Computed values

Calculations on N on O's site in AgGeSbO5 (C2/c) (site 8f at 0.11 0.2 0.62) with r2SCAN with HSE06 band edges (remark: further charges may be stable) yield an unpaired-spin count for q = 0 of 1 and an unpaired-spin count for q = -1 of 0.00.

Calculations on O on N's site in Ca6GaN5 (P63/mcm) (site 4d at 1/3 2/3 0) with HSE06 yield a trap level Et − Ev (+1/0) of 1.60 eV and a trap depth Ec − Et (+1/0) of 0.03 eV.

With r2SCAN, we obtain for the CaIr₂ZnSi(112) surface (P4/nmm) (outermost layer Si, subsurface Ir) a directionally averaged tensile surface stress of 1.4 N/m.

With r2SCAN+rVV10, we obtain for the Ga₄Sb₃As(001) surface (I4̄2m) (outermost layer a half-occupied layer of Sb, subsurface 2 Ga, from the bulk band edges) a valence band maximum below the vacuum level of 4.82 eV.